langasite-type Zn3La3Ge2SbO14, (10-12) slab / DFT (r2SCAN) / surface energy γ: 1.4 J m⁻²
NiHf (space group #62) / DFT (r2SCAN) / bulk elastic modulus: 160 GPa
ZrRuTe (space group F-43m), interstitial H / the study of a defect (r²SCAN+rVV10, against HSE06's band edges) / ΔE_f of the defect at midgap under optimal growth conditions for its formation: 1.58 eV
BaSr4Ni (space group C2/c) / DFT (r2SCAN) / shear modulus: 8 GPa / tensile modulus: 20 GPa
ordered GeSe0.75S0.25 (space group #166) / r²SCAN+rVV10 / volume per atom: 23 Å3/atom
TaMg2LaN4 (space group #121) / DFT (r2SCAN) / ΔH_f: -1.3 eV atom⁻¹
HgMgSeS (space group #160) / DFT (r2SCAN) / shear modulus: 16 GPa / tensile modulus: 44 GPa
Cu2S (space group P43212), element: Cu, temperature: 600, vacancies: 0 / PET-MAD corrected by r²SCAN+rVV10, by classical dynamics / log Cu tracer diffusivity (or upper bound) in the defect-free crystal at 600 K: -4.95 log₁₀ of cm²/s / log σ_ion (or upper bound) for Cu in the ideal lattice from DFT-corrected MLIP MD at T = 600 K: 0.66 S/cm / E_a for Cu diffusion (perfect lattice, DFT-corrected MLIP-MD): 0.17 eV